{"compound": "Na6PdF12", "space_group": "P-1", "method": "DFT (r2SCAN)", "mean Bader basin volume (Na) [Å³]": 8.3, "mean Bader basin volume (Pd) [Å³]": 10.5, "mean Bader basin volume (F) [Å³]": 16.1}
{"compound": "Au2SnSb", "space_group": "Pmmm", "method": "DFT (r2SCAN)", "mean Bader basin volume (Au) [Å³]": 24.7, "mean Bader basin volume (Sn) [Å³]": 20.6, "mean Bader basin volume (Sb) [Å³]": 22.5}
{"compound": "SrNiPdAs2", "space_group": "I-4m2", "method": "DFT (r2SCAN)", "mean Bader basin volume (Sr) [Å³]": 17.9, "mean Bader basin volume (Ni) [Å³]": 14.4, "mean Bader basin volume (Pd) [Å³]": 18.9, "mean Bader basin volume (As) [Å³]": 21.5}
{"compound": "RbPbTaS4", "space_group": "P21/m", "method": "r2SCAN+rVV10", "mean Bader basin volume (Rb) [Å³]": 28.5, "mean Bader basin volume (Pb) [Å³]": 24.6, "mean Bader basin volume (Ta) [Å³]": 14.2, "mean Bader basin volume (S) [Å³]": 34.0}
{"compound": "Sr2GaSbTe5", "space_group": "Cmc21", "method": "r2SCAN+rVV10", "mean Bader basin volume (Sr) [Å³]": 20.7, "mean Bader basin volume (Ga) [Å³]": 17.7, "mean Bader basin volume (Sb) [Å³]": 24.8, "mean Bader basin volume (Te) [Å³]": 42.3}
{"compound": "manganese(III) sulfate", "space_group": "R-3", "method": "r2SCAN+U", "mean Bader basin volume (Mn) [Å³]": 8.4, "mean Bader basin volume (S) [Å³]": 3.5, "mean Bader basin volume (O) [Å³]": 15.1}
{"compound": "CrAuAl2", "space_group": "P4/mmm", "method": "DFT (r2SCAN)", "mean Bader basin volume (Cr) [Å³]": 13.2, "mean Bader basin volume (Au) [Å³]": 26.8, "mean Bader basin volume (Al) [Å³]": 10.1}
{"compound": "Na2InSbSe4", "space_group": "P2/m", "method": "r2SCAN+rVV10", "mean Bader basin volume (Na) [Å³]": 9.6, "mean Bader basin volume (In) [Å³]": 16.9, "mean Bader basin volume (Sb) [Å³]": 21.5, "mean Bader basin volume (Se) [Å³]": 34.7}
{"compound": "Ca8Pt2Ge", "space_group": "Cm", "method": "DFT (r2SCAN)", "mean Bader basin volume (Ca) [Å³]": 18.9, "mean Bader basin volume (Pt) [Å³]": 60.8, "mean Bader basin volume (Ge) [Å³]": 58.5}
{"compound": "Li2CaGeCl6", "space_group": "C2/c", "method": "r2SCAN+rVV10", "mean Bader basin volume (Li) [Å³]": 3.7, "mean Bader basin volume (Ca) [Å³]": 13.1, "mean Bader basin volume (Ge) [Å³]": 17.3, "mean Bader basin volume (Cl) [Å³]": 34.0}
{"compound": "Ca2PdCu2", "space_group": "Immm", "method": "DFT (r2SCAN)", "mean Bader basin volume (Ca) [Å³]": 14.7, "mean Bader basin volume (Pd) [Å³]": 28.9, "mean Bader basin volume (Cu) [Å³]": 21.0}
{"compound": "Cu2NiTeO6", "space_group": "I212121", "method": "r2SCAN+U", "mean Bader basin volume (Cu) [Å³]": 9.9, "mean Bader basin volume (Ni) [Å³]": 9.7, "mean Bader basin volume (Te) [Å³]": 8.7, "mean Bader basin volume (O) [Å³]": 11.8}
{"compound": "Ta5Ga2C3", "space_group": "R-3m", "method": "DFT (r2SCAN)", "mean Bader basin volume (Ta) [Å³]": 13.2, "mean Bader basin volume (Ga) [Å³]": 18.2, "mean Bader basin volume (C) [Å³]": 11.0}
{"compound": "Sc2Cu2Sn", "space_group": "P4/mbm", "method": "DFT (r2SCAN)", "mean Bader basin volume (Sc) [Å³]": 11.5, "mean Bader basin volume (Cu) [Å³]": 19.4, "mean Bader basin volume (Sn) [Å³]": 27.4}
{"compound": "CaSc2Te4", "space_group": "Imma", "method": "r2SCAN+rVV10", "mean Bader basin volume (Ca) [Å³]": 14.2, "mean Bader basin volume (Sc) [Å³]": 11.9, "mean Bader basin volume (Te) [Å³]": 44.6}
{"compound": "MnCo2", "space_group": "Fd-3m", "method": "DFT (r2SCAN)", "mean Bader basin volume (Mn) [Å³]": 11.9, "mean Bader basin volume (Co) [Å³]": 12.5}